First-principles data

CCSD(T)//ωB97X-D3(BJ) gives the gas-phase ion-pair formation e⁻ + AlCl(NMe2) → AlCl⁻ + NMe2⁺ + e⁻ (remark: not checked against measurements; a ground state's spin is unsure; the ion is taken intact, though it has a lower isomer) a minimum energy thermochemically required for the reaction at 0 K of 10.73 eV. HSE06 + Boltzmann transport with a constant mean free path predicts that the Ca-Zn compound CaZn2 (space group #74) (relaxed using the r2SCAN functional, a the shortest axis and c the longest) (remark: the same calculation in r2SCAN missed its lab check; the mean Hall coefficient's sign depends on the scattering that is assumed) has an ordinary Hall coefficient R_0 at 295 K in a weak field parallel to a (negative for electron-like carriers) of -1.65 ×10⁻¹⁰ m³/C, an ordinary low-field Hall coefficient R_H for B ∥ b at 295 K (negative for electrons) of -1.38 ×10⁻¹⁰ m³/C, an ordinary Hall coefficient R_0 in the low-field limit (T = 295 K, H ∥ c, negative for electrons) of 1.87 ×10⁻¹⁰ m³/C and an ordinary ⟨R_H⟩ (295 K, B → 0, orientation average) of -0.384 ×10⁻¹⁰ m³/C. LDA gives the layered Ruddlesden-Popper perovskite Ba2HfO4 (monodomain epitaxial (001) film, misfit strain 0%, I4/mmm symmetry, a ≤ b in the ideal RP setting, at 0 K and constant strain) (remark: not checked against measurements) an out-of-plane dielectric constant between fields of ±1 MV/cm of 18.8, an induced out-of-plane polarisation at a field of 1 MV/cm of 1.57 μC/cm2 and an out-of-plane energy storage density at 1 MV/cm of 0.79 J/cm³. PBEsol gives the band of the wag of CH2 bonded to C and N (2 modes per cell) at the reacting site after the step Hf(NEtMe)4 → Hf(NEtMe)3* + NEtMe* on pristine (0001) face of beta-Si3N4 (cell covering 1.5 square nanometres) (remark: such values missed their lab check in r2SCAN+rVV10; the product may have lower forms) a harmonic band position averaged over modes with intensities as weights of 1324 cm-1. r²SCAN+rVV10 predicts that a polar o-phase (Pca21) HfO2 (011) film with 8 layers of metal ions and vacuum on both sides ([001] polar axis, added O coverage of 3 per 37 Å² on each face, bound as peroxide) (remark: the same calculation in HSE06 missed its lab check; the k-mesh can miss a band edge) has an ionisation potential from the bulk valence band maximum at the positively polarised face of 7.85 eV and an IP (bulk VBM, P⁻ surface) of 9.09 eV. HSE06-D3(BJ)//r²SCAN+rVV10 predicts that the reaction Mg(acnac)* + Cl* → Mg vacancy + MgCl(acnac)(g) (acnac = 4-iminopent-2-en-2-olate) at a top Mg atom (originally bonded to 5 Cl) on MgCl2 surface with (10-14) orientation (simulation cell with a 1.56 nm² cross-section parallel to the surface) (remark: not checked against measurements) has an energy change on desorption of the etch product of 2.93 eV. r²SCAN + defect scattering theory predicts that S in an interstitial position (S(i)) in nickel monosilicide (space group #62) (remark: not checked against measurements; a host atom left its site as it relaxed) has a Δρ_0,avg/c in the dilute limit of 36.2 μΩ cm per at.%, a specific residual resistivity along the a axis (dilute limit) of 31.1 μΩ cm per at.%, a b-axis residual resistivity per atomic percent in the dilute limit of 33.6 μΩ cm per at.% and a c-axis residual resistivity per atomic percent in the dilute limit of 44.0 μΩ cm per at.%. transition-state theory on rev-vdW-DF2//r²SCAN+rVV10 gives the reaction Mo(CO)6 → Mo(CO)5* + CO on 4H-SiC(0001):H (one Si–H bond per topmost Si) (supercell area 0.98 nm², p_gas = 10 Pa) (remark: not checked against measurements; on the hexagonally stacked one of this polytype's two terraces) an Arrhenius activation energy for product desorption into the gas phase at 250 °C of 0.06 eV and a log10 of the desorption rate constant of the gaseous product in s⁻¹ at 250 °C of 12.9. HSE06 on r²SCAN+rVV10 geometries gives 2H-MoSe2 (P63/mmc) with Ta on 4.17% of the Mo sites (6.7×10²⁰ cm⁻³) (bulk layered crystal, periodic array of neutral dopants, at the undoped r2SCAN+rVV10 lattice, no spin-orbit coupling) (remark: this method missed its lab check) a theoretical band gap change of the undoped host at the same hole concentration in a jellium background of -0.033 eV. r2SCAN predicts that Er at a substitutional site (ErSi) in diamond cubic silicon (space group #227) has a N_unpaired (excluding 4f, q = +1) of 0.0, a N_unpaired (excluding 4f, q = 0) of 1 and a N_unpaired (excluding 4f, q = -1) of 0.0. optB88-vdW//rev-vdW-DF2 predicts that the reaction Al(CH3CH(CH2)CH3)2(N(CH3)2)* → Al(CH3CH(CH2)CH3)(N(CH3)2)* + CH3CH(CH2)CH3* on Al/Sc-terminated Al3Sc(111) (remark: this method puts whole depositions too far uphill) has a reaction energy at infinite separation of the adsorbed species of -0.06 eV. RPBE//rev-vdW-DF2 predicts that *SiBrCH3 → *SiCH3 + *Br on C54-TiSi2(111) (Si-terminated) (remark: not checked against measurements) has a reaction energy at infinite separation of the adsorbed species of 0.10 eV.